Simulation summary

When the MgY2 (001) surface (Cmcm, orthorhombic) (8.1 Å slab) is calculated with r²SCAN+D3(BJ)-ATM, the density of states within about 0.2 eV of the Fermi energy is 1.486 states/eV per atom.

When a (100) film of SrScP (about 10 Å thick (on the ordered crystal's own axes)) is calculated with optB88-vdW, the density of states within about 0.2 eV of the Fermi energy is 0.861 states/eV per atom.

When the (10-11) surface of Au3Ag2Sn3 (P63/mcm) (11.2 Å film) is calculated with HISS, the density of states within about 0.2 eV of the Fermi energy is 0.257 states/eV per atom.

We ran mBEEF on TiPt2Zn2 (C2/m, monoclinic) and found that its density of states within about 0.2 eV of the Fermi energy is 0.458 states/eV per atom.

When HfPd5In4 (P4/mmm, tetragonal) is calculated with BEEF-vdW, the density of states within about 0.2 eV of the Fermi energy is 0.360 states/eV per atom.

When Hf3Te2 (I4/mmm, tetragonal) is calculated with HISS, the density of states within about 0.2 eV of the Fermi energy is 0.306 states/eV per atom.

We ran rMS-RPBEl on MgTiIrPt (I-4m2, tetragonal) and found that its density of states within about 0.2 eV of the Fermi energy is 0.277 states/eV per atom and its mean Fermi velocity ⟨v_F⟩ is 6.603 10⁵ m/s.

We ran DFT-LDA on the (0001) surface of Ca3Mg4 (P63/m) (8.2 Å film) and found that its density of states within about 0.2 eV of the Fermi energy is 0.936 states/eV per atom.

We ran rev-vdW-DF2 on the TaWN (100) surface (P4/nmm, tetragonal) (6.1 Å slab) and found that its density of states within about 0.2 eV of the Fermi energy is 0.711 states/eV per atom.

We ran GGA-PBEsol on the Sc2ZrCo3 (101) surface (P4/mmm, tetragonal) (11.8 Å slab) and found that its density of states within about 0.2 eV of the Fermi energy is 0.739 states/eV per atom, its degree of spin polarisation around E_F is 5.73 % and its maximum spin magnetic moment on a single atom is 0.585 Bohr magnetons.

When the Zr2NiAsP (11-20) surface (P63/mmc, hexagonal) (3.8 Å slab) is calculated with r²SCAN+rVV10, the density of states within about 0.2 eV of the Fermi energy is 0.874 states/eV per atom.

We ran GGA-PBEsol on the Ta6Co7 (10-11) surface (R-3m, rhombohedral) (8.2 Å slab) and found that its density of states within about 0.2 eV of the Fermi energy is 1.433 states/eV per atom.

We ran HSE on the (100) surface of CsCo2P2 (I4/mmm) (5.5 Å film) (remark: doubtful) and found that its density of states within about 0.2 eV of the Fermi energy is 0.681 states/eV per atom.

We ran HSE on Mg3HfAu4 (P4/mmm, tetragonal) and found that its density of states within about 0.2 eV of the Fermi energy is 0.369 states/eV per atom.

We ran r²SCAN on the (101) surface of Fe3Co4 (I4/mmm) (8.3 Å film) and found that its density of states within about 0.2 eV of the Fermi energy is 0.594 states/eV per atom, its degree of spin polarisation around E_F is -53.42 % and its maximum spin magnetic moment on a single atom is 3.168 Bohr magnetons.

We ran HSE on CaRhBi2 (P4/nmm, tetragonal) and found that its density of states within about 0.2 eV of the Fermi energy is 0.585 states/eV per atom.